{"formula": "SrHOBr", "sg": "P6_3mc", "xc": "r2SCAN", "compression modulus [GPa]": 37}
{"formula": "Ti5Ge3C", "sg": "P63/mcm", "xc": "MACE-MPA-0 (machine-learned potential)", "lowest ω_opt(Γ) (< 0 if imaginary) [1/cm]": 71.76}
{"formula": "VCr2B4", "sg": "Immm", "xc": "r2SCAN", "volume per atom [Å^3/atom]": 8.0}
{"formula": "alpha-cristobalite germania", "case": "+1.2% shear deformation between [100] and [001]", "xc": "HSE06", "average nearest-neighbour interatomic distance [Å]": 1.735, "smallest first-neighbour distance of germanium [Å]": 1.734, "maximum distance from Ge to its first-shell neighbors [Å]": 1.739}
{"formula": "In2Bi3Sb", "sg": "P-6m2", "case": "-3% uniaxial strain along [0001]", "xc": "PET-MAD-S 1.6 (machine-learned potential)", "E(ε) − E(0) [meV/atom]": 4.129, "uniaxial stress (+ tensile, − compressive) [GPa]": -1.486}
{"formula": "In7GaSe5S3", "sg": "P3m1", "case": "at 4.5 GPa", "xc": "optB86b-vdW", "calculated band gap [eV]": 0.49}
{"formula": "lithium nitridoferrate(II)", "sg": "Immm", "xc": "r2SCAN", "remark": "doubtful", "formation energy from the elements [eV/atom]": -0.36}
{"formula": "SnNiAu", "sg": "P-62m", "xc": "MACE-MPA-0 (machine-learned potential)", "compression modulus [GPa]": 110}
{"formula": "Ru4LaCaGe4", "sg": "P4/mmm", "xc": "rev-vdW-DF2", "remark": "doubtful: it includes the strain energy of another functional's geometry", "formation energy from the elements [eV/atom]": -0.56}
{"formula": "PbHgSe", "sg": "P3m1", "case": "with the lattice vectors of HgSnSe", "xc": "HSE06", "DOS near EF (about ±0.2 eV) [states/eV per atom]": 0.138}
{"formula": "TaNbGe", "sg": "P4/nmm", "xc": "PET-OMat-S (machine-learned potential)", "formation energy from the elements [eV/atom]": -0.30}
{"formula": "C16H28CuN2O2", "sg": "C2/c", "case": "-1.5% biaxial strain in the (100) plane", "xc": "PBEsol+DMFT", "calculated band gap [eV]": 2.35}
{"formula": "Mg3MnN2O", "sg": "P4/mmm", "xc": "HSE06", "remark": "doubtful", "volume per atom [Å^3/atom]": 11.3}
{"formula": "Al4In3P4Sb3", "sg": "R3m", "xc": "PBEsol", "DOS near EF (about ±0.4 eV) [states/eV per atom]": 0.142}
{"formula": "V3Pb2O8", "sg": "C2/m", "xc": "SevenNet-l3i5 (machine-learned potential)", "remark": "without LO-TO splitting", "highest phonon wavenumber at q = 0 (without LO–TO splitting) [1/cm]": 614}
{"formula": "RuPtAg2Al4", "sg": "P4mm", "xc": "PBEsol", "stiffness matrix element C33 [GPa]": 180.2, "stiffness matrix element C44 [GPa]": 76.15, "Poisson's ratio (Voigt–Reuss–Hill average)": 0.324, "aggregate compressional wave velocity VP [km s⁻¹]": 5.085, "polycrystalline shear wave velocity [km s⁻¹]": 2.597, "Debye characteristic temperature from elastic data [K]": 353.2}